First-principles data

hexagonal Ti₂TaC₂Si (No. 186), +2.25% (0001) biaxial strain by DFT (PBE) => volume 12.6 Å³/atom